compound; space group; method; remark; E_mix (ref. BiSbSeTe2 and BiSbSTe2, both Cm) [meV atom⁻¹]
monoclinic Bi2SSb2SeTe4; Cm; HSE06; doubtful: it includes the strain energy of another functional's geometry; 3.932